tetragonal PtAu(101) surface (space group No. 129), t$_{film}$ = 10.6 Å by BEEF-vdW → density of states within about 0.2 eV of the Fermi energy 0.779 states/eV per atom
monoclinic TaMo(100) surface (space group No. 12), t$_{film}$ = 15.9 Å by DFT (r2SCAN) (remark: doubtful) → density of states within about 0.2 eV of the Fermi energy 0.648 states/eV per atom
tetragonal ordered InP$_{0.5}$As$_{0.5}$(110) surface (space group No. 123), t$_{film}$ = 8.3 Å by DFT (r2SCAN) → density of states within about 0.2 eV of the Fermi energy 0.611 states/eV per atom
1T-PdSe2 (space group P-3m1), sheet, 4 layers by LDA+SOC → density of states within about 0.2 eV of the Fermi energy 0.417 states/eV per atom
monoclinic PdAu$_{6}$In$_{2}$(010) surface (space group No. 12), t$_{film}$ = 6.2 Å by DFT (r2SCAN) → density of states within about 0.2 eV of the Fermi energy 0.278 states/eV per atom
tetragonal AgSn(100) surface (space group No. 87), t$_{film}$ = 5.3 Å by GAM (remark: doubtful) → density of states within about 0.2 eV of the Fermi energy 0.478 states/eV per atom
hexagonal Au$_{2}$Cu$_{3}$In(10$\bar{1}$0) surface (space group No. 189), t$_{film}$ = 17.0 Å by optPBE-vdW (remark: doubtful: the cells may differ in a second way, such as a distortion that only some of them made, so their differences needn't come from the stated change) → density of states within about 0.2 eV of the Fermi energy 0.287 states/eV per atom
tetragonal MnGe$_{2}$(101) surface (space group No. 140), t$_{film}$ = 13.2 Å by DFT-PBEsol → density of states within about 0.2 eV of the Fermi energy 0.621 states/eV per atom, spin polarization near the Fermi level 3.10 %, maximum atom-resolved spin moment 2.243 Bohr magnetons
HfCuZn (space group P-6m2), (11-20) surface, 12.8 Å film by DFT (r2SCAN) → density of states within about 0.2 eV of the Fermi energy 0.795 states/eV per atom
ZrTiAs, thin film exposing the (100) face, ca. 8 Å thick, outermost titanium exchanged for vanadium by DFT-PBEsol → density of states within about 0.2 eV of the Fermi energy 0.884 states/eV per atom, spin polarization near the Fermi level -8.16 %, maximum atom-resolved spin moment 1.603 Bohr magnetons
orthorhombic NbW$_{3}$Mo$_{8}$(010) surface (space group No. 65), t$_{film}$ = 4.7 Å by BEEF-vdW → density of states within about 0.2 eV of the Fermi energy 1.681 states/eV per atom
tetragonal Mg$_{8}$Ga(001) surface (space group No. 139), t$_{film}$ = 8.8 Å by SOGGA (remark: doubtful) → density of states within about 0.2 eV of the Fermi energy 0.497 states/eV per atom
trigonal Rh$_{2}$In$_{3}$(0001) surface (space group No. 164), t$_{film}$ = 16.4 Å by HSEsol → density of states within about 0.2 eV of the Fermi energy 0.404 states/eV per atom
hexagonal NbS$_{2}$ (space group No. 187), 2D slab, 3 layers thick by HSEsol → density of states within about 0.2 eV of the Fermi energy 0.742 states/eV per atom
tetragonal FePdAl$_{2}$(110) surface (space group No. 123), t$_{film}$ = 4.1 Å by PBEsol+SOC → density of states within about 0.2 eV of the Fermi energy 0.598 states/eV per atom, maximum atom-resolved spin moment 2.300 Bohr magnetons, largest single-atom μ$_{orb}$ (magnitude) 0.064 Bohr magnetons
rhombohedral Mo$_{2}$CoNiSi$_{2}$(11$\bar{2}$0) surface (space group No. 160), t$_{film}$ = 5.8 Å by DFT (LDA) → density of states within about 0.2 eV of the Fermi energy 0.932 states/eV per atom
Au$_{2}$Cu$_{3}$, thin film exposing the (001) face, ca. 15 Å thick, outermost gold exchanged for palladium by DFT (LDA) → density of states within about 0.2 eV of the Fermi energy 0.353 states/eV per atom
trigonal La$_{2}$Ag$_{2}$SiSn (space group No. 156) by DFT (r2SCAN) → density of states within about 0.2 eV of the Fermi energy 0.164 states/eV per atom
FeCo3Pd2 (space group P3m1) by vdW-DF2 → density of states within about 0.2 eV of the Fermi energy 0.924 states/eV per atom, spin polarization near the Fermi level -58.08 %, maximum atom-resolved spin moment 2.515 Bohr magnetons
MnCo4Ni4, (100) film, about 11 Å thick (on the ordered crystal's own axes) by vdW-DF2 → density of states within about 0.2 eV of the Fermi energy 1.416 states/eV per atom, spin polarization near the Fermi level -40.66 %, maximum atom-resolved spin moment 2.863 Bohr magnetons
Nb5Al (space group Cmmm), (010) surface, 13.6 Å film by rev-vdW-DF2 → density of states within about 0.2 eV of the Fermi energy 1.048 states/eV per atom
monoclinic Nb$_{2}$W$_{2}$Mo$_{3}$(100) surface (space group No. 12), t$_{film}$ = 14.9 Å by DFT (r2SCAN) → density of states within about 0.2 eV of the Fermi energy 0.646 states/eV per atom
tetragonal Zr$_{2}$PdAl$_{2}$ (space group No. 127) by HSE12 → density of states within about 0.2 eV of the Fermi energy 0.232 states/eV per atom
tetragonal Ir$_{4}$PtAl$_{5}$(110) surface (space group No. 123), t$_{film}$ = 8.3 Å by hybrid DFT (HSE06) → density of states within about 0.2 eV of the Fermi energy 0.402 states/eV per atom
orthorhombic ScZrZn$_{3}$(010) surface (space group No. 63), t$_{film}$ = 12.7 Å by r²SCAN+D3(BJ)-ATM → density of states within about 0.2 eV of the Fermi energy 0.753 states/eV per atom
orthorhombic Au$_{2}$Ag$_{3}$(010) surface (space group No. 43), t$_{film}$ = 10.5 Å by DFT (r2SCAN) (remark: doubtful: a label or description may not fit the structure that was computed) → density of states within about 0.2 eV of the Fermi energy 0.276 states/eV per atom
tetragonal VNi$_{2}$Ga(100) surface (space group No. 139), t$_{film}$ = 7.8 Å by hybrid DFT (HSE06) → density of states within about 0.2 eV of the Fermi energy 0.541 states/eV per atom
D019 Ti$_{3}$Sn by DFT-PBEsol → density of states within about 0.2 eV of the Fermi energy 1.078 states/eV per atom
Sr$_{2}$CoPtO$_{6}$, thin film exposing the (100) face, ca. 8 Å thick, outermost oxygen exchanged for sulfur by DFT (LDA) → density of states within about 0.2 eV of the Fermi energy 0.729 states/eV per atom, spin polarization near the Fermi level -24.62 %, maximum atom-resolved spin moment 2.170 Bohr magnetons
monoclinic Pt$_{3}$Pd$_{2}$Ga(010) surface (space group No. 12), t$_{film}$ = 4.2 Å by DFT (r2SCAN) → density of states within about 0.2 eV of the Fermi energy 1.536 states/eV per atom
tetragonal W$_{2}$Co(101) surface (space group No. 140), t$_{film}$ = 3.7 Å by DFT (r2SCAN) → density of states within about 0.2 eV of the Fermi energy 1.165 states/eV per atom
monoclinic HfW$_{3}$C$_{4}$(010) surface (space group No. 12), t$_{film}$ = 6.2 Å by DFT-PBEsol → density of states within about 0.2 eV of the Fermi energy 0.504 states/eV per atom